trigonal Sr$_{2}$VH$_{6}$ in P-3m1, trigonal
functional: DFT-PBE
formation energy: -0.39 eV per atom

NiTaReO6 in P42nm
functional: DFT (r2SCAN)
largest site-resolved magnetic moment: 1.56 μ_B
magnetization: 0.00 T
unsigned degree of spin polarisation at E$_{F}$: 100 %

LiMnF4 in P21/c, gap: HSE06, wavelength: 589, thickness: 500
functional: r2SCAN+U with independent particles and HSE06's gap
IPA optical dielectric constant: 2.44

thiospinel CuTi$_{2}$S$_{4}$
functional: DFT (LDA)
formation energy: -1.28 eV per atom

CsGaO2 in Ima2
functional: DFT (r2SCAN)
formation energy: -1.98 eV per atom

monoclinic Mn$_{2}$WF$_{7}$ in C2/m, monoclinic
functional: r2SCAN+U
average volume per atom: 15.7 Å^3/atom

orthorhombic AcRhO$_{3}$ in Pnma, orthorhombic
functional: DFT (r2SCAN)
average volume per atom: 13.1 Å^3/atom

NaCrTi2O6 in Cm
functional: r2SCAN+U
net spin moment: 0.30 Bohr magnetons per atom

rhombohedral Ta$_{3}$Be$_{5}$Sn in R3m, rhombohedral
functional: DFT (r2SCAN)
average volume per atom: 12.8 Å^3/atom

rhombohedral La$_{3}$SbO$_{3}$F$_{3}$ in R-3m, rhombohedral
functional: hybrid DFT (HSE06)
computed min. direct gap: 2.53 eV

cubic ZnMnCr$_{4}$S$_{8}$ in F-43m, cubic
functional: DFT (r2SCAN)
formation energy: -1.09 eV per atom

Cs2TlBiF6 in Fm-3m
functional: hybrid DFT (HSE06)
computed min. direct gap: 3.90 eV

Li2HfF6 in P-31m
functional: hybrid DFT (HSE06)
computed bandgap: 9.90 eV

orthorhombic Ag$_{2}$IBr in Pna2$_{1}$, orthorhombic
functional: r2SCAN+rVV10
average volume per atom: 32.0 Å^3/atom

hexagonal LaHSe in P-6m2, hexagonal
functional: the RPA on formation and cohesion (on PBE's orbitals)
RPA formation energy: -1.65 eV per atom

hexagonal lead hexafluorozirconate (PbZrF$_{6}$) in P-6, hexagonal
functional: hybrid DFT (HSE06)
net spin moment: 0.00 Bohr magnetons per atom

rhombohedral Ti$_{15}$Ga$_{2}$Sn$_{3}$ in R3m, rhombohedral
functional: DFT-PBE
bulk modulus K: 116 GPa

GdTh2O5F in P-3m1
functional: DFT (r2SCAN)
remark: the magnetic order is undecided
largest site-resolved magnetic moment: 6.85 μ_B
magnetization: 0.63 T
min(E$_{non}$-FM) − E$_{FM}$: 0.0 meV per magnetic atom

monoclinic iron diiodide (FeI$_{2}$) in C2/m, monoclinic, double counting: following, kelvin: 600
functional: PBEsol+DMFT at 600 K
magnetic-ion share of the DOS at whichever edge of that gap has the smaller share: 85 %

cubic LiMgNi$_{6}$C$_{2}$ in Fm-3m, cubic
functional: DFT-PBE
density: 6.22 g/cm³
formation energy with respect to competing phases: -16 meV atom⁻¹
E$_{coh}$ per atom: 4.83 eV per atom
total density of states (TDOS) at E$_{F}$: 0.73 per eV per atom

rhombohedral BaAc$_{2}$Si$_{2}$O$_{8}$ in R-3m, rhombohedral
functional: DFT (r2SCAN)
remark: without LO-TO splitting
highest optical phonon frequency at Γ: 895 cm-1

tetragonal Be$_{4}$BP in I4$_{1}$/amd, tetragonal
functional: r2SCAN+rVV10
density: 2.25 g/cm³
formation energy with respect to competing phases: 36 meV atom⁻¹
E$_{coh}$ per atom: 4.37 eV per atom

2H-stannic sulfide in P-3m1, trigonal
functional: r2SCAN+rVV10
density: 4.39 g/cm³
formation energy with respect to competing phases: -86 meV atom⁻¹
E$_{coh}$ per atom: 3.73 eV per atom
measured: density 4.5 g/cm³ (288 to 298 K), cohesive energy 3.49 eV per atom (heats of formation)

orthorhombic Hf$_{2}$ZnSn$_{2}$ in Immm, orthorhombic
functional: DFT (r2SCAN)
average volume per atom: 21.0 Å^3/atom

tetragonal thallium indium telluride (TlInTe$_{2}$) in I-4m2, tetragonal
functional: hybrid DFT (HSE06)
computed bandgap: 0.96 eV
measured: TlInTe2 (I4/mcm): band gap 0.86 eV (indirect)

rhombohedral CrRu$_{3}$Si$_{3}$Te in R3, rhombohedral
functional: DFT (r2SCAN)
density: 7.99 g/cm³
formation energy with respect to competing phases: 366 meV atom⁻¹
E$_{coh}$ per atom: 5.06 eV per atom
total density of states (TDOS) at E$_{F}$: 0.30 per eV per atom

cubic Ba$_{2}$HgH$_{6}$ in Fm-3m, cubic
functional: DFT (r2SCAN)
net spin moment: 0.00 Bohr magnetons per atom

monoclinic Nb$_{2}$Br$_{5}$Cl$_{3}$ in Cc, monoclinic, non-spin-polarized
functional: r2SCAN+D4
density: 4.18 g/cm³

Cs4Ni3PdO8 in Amm2
functional: DFT (r2SCAN)
formation energy: -1.23 eV per atom

trigonal Hg$_{3}$Ni$_{2}$Te$_{2}$Cl$_{6}$ in P-3m1, trigonal
functional: DFT (r2SCAN)
largest site-resolved magnetic moment: 1.60 μ_B
magnetization: 0.00 T
min(E$_{non}$-FM) − E$_{FM}$: -1 meV per magnetic atom

orthorhombic TlAgS in Cmcm, orthorhombic
functional: r2SCAN+rVV10
average volume per atom: 25.1 Å^3/atom

Li17Sr2 in R-3m
functional: DFT (r2SCAN)
net spin moment: 0.00 Bohr magnetons per atom